DFT-r2SCAN predicts that Zn6AgPd in P-6m2, #187 has an occupation n_4d per Pd atom of 9.6, a barycentre of the filled part of the Pd 4d band referenced to the Fermi energy of -3.44 eV, an occupation n_4d per Ag atom of 9.8, a barycentre of the filled part of the Ag 4d band referenced to the Fermi energy of -5.74 eV, an occupation n_3d per Zn atom of 10 and a barycentre of the filled part of the Zn 3d band referenced to the Fermi energy of -7.83 eV. DFT-r2SCAN predicts that PtZn2Ga in C2/m has an occupation n_4p per Ga atom of 2.8 and a barycentre of the filled part of the Ga 4p band referenced to the Fermi energy of -4.47 eV. DFT-r2SCAN gives BaMgIrZn2 in P4/mmm an occupation n_5p per Ba atom of 6.0, a barycentre of the filled part of the Ba 5p band referenced to the Fermi energy of -14.21 eV, an occupation n_5d per Ir atom of 8.8, a barycentre of the filled part of the Ir 5d band referenced to the Fermi energy of -2.33 eV, an occupation n_3d per Zn atom of 10 and a barycentre of the filled part of the Zn 3d band referenced to the Fermi energy of -6.84 eV. r²SCAN+rVV10 gives PbK6I8 in Fm-3m, #225 an occupation n_3p per K atom of 6.0, a centroid of the occupied K 3p PDOS (E_VBM = 0) of -12.62 eV, an occupation n_6s per Pb atom of 2.0, a centroid of the occupied Pb 6s PDOS (E_VBM = 0) of -6.54 eV, an occupation n_6p per Pb atom of 1.6 and an occupation n_5p per I atom of 5.6. DFT-r2SCAN gives NbCoRuIn in F-43m an occupation n_5s per In atom of 1.1, a barycentre of the filled part of the In 5s band referenced to the Fermi energy of -7.02 eV, an occupation n_5p per In atom of 2.4 and a barycentre of the filled part of the In 5p band referenced to the Fermi energy of -3.50 eV. r²SCAN+rVV10 predicts that C16H14BrNO4 in P21 has an occupation n_2p per N atom of 3.5, a centroid of the occupied N 2p PDOS (E_VBM = 0) of -5.13 eV, an occupation n_4p per Br atom of 5.0 and a centroid of the occupied Br 4p PDOS (E_VBM = 0) of -2.60 eV. r²SCAN+rVV10 predicts that ordered Rb0.5K0.5BaBr3 in R3, #146 has an occupation n_4p per Rb atom of 6.0, a centroid of the occupied Rb 4p PDOS (E_VBM = 0) of -8.64 eV, an occupation n_3p per K atom of 6.0, a centroid of the occupied K 3p PDOS (E_VBM = 0) of -11.39 eV, an occupation n_5p per Ba atom of 6.0 and a centroid of the occupied Ba 5p PDOS (E_VBM = 0) of -10.74 eV. r²SCAN+rVV10 predicts that Bi2Ba2O2Se3 in C2/m, #12 has an occupation n_5p per Ba atom of 5.9, a centroid of the occupied Ba 5p PDOS (E_VBM = 0) of -11.81 eV, an occupation n_6s per Bi atom of 1.8, a centroid of the occupied Bi 6s PDOS (E_VBM = 0) of -9.63 eV, an occupation n_6p per Bi atom of 1.9 and a centroid of the occupied Bi 6p PDOS (E_VBM = 0) of -3.42 eV. r²SCAN+rVV10 gives TaFrSiS5 in P-1, #2 an occupation n_5d per Ta atom of 3.5, an occupation n_3p per Si atom of 2.2, an occupation n_3p per S atom of 4.6 and a centroid of the occupied S 3p PDOS (E_VBM = 0) of -2.13 eV. DFT-r2SCAN predicts that FeMoTi2 in Pmma, #51 has an occupation n_3d per Ti atom of 2.9, a barycentre of the filled part of the Ti 3d band referenced to the Fermi energy of -1.63 eV, an occupation n_4d per Mo atom of 5.5, a barycentre of the filled part of the Mo 4d band referenced to the Fermi energy of -1.77 eV, an occupation n_3d per Fe atom of 6.8 and a barycentre of the filled part of the Fe 3d band referenced to the Fermi energy of -2.03 eV. r²SCAN+rVV10 predicts that C6H14Cl2N2O2Pt in Pc, #7 has an occupation n_2p per N atom of 3.2, a centroid of the occupied N 2p PDOS (E_VBM = 0) of -6.48 eV, an occupation n_1s per H atom of 0.7, a centroid of the occupied H 1s PDOS (E_VBM = 0) of -5.66 eV, an occupation n_5d per Pt atom of 8.5 and a centroid of the occupied Pt 5d PDOS (E_VBM = 0) of -1.74 eV. r²SCAN+U+rVV10 predicts that MnF3·3H2O in P2_1/c, #14 has an occupation n_2p per F atom of 5.6 and a centroid of the occupied F 2p PDOS (E_VBM = 0) of -4.00 eV.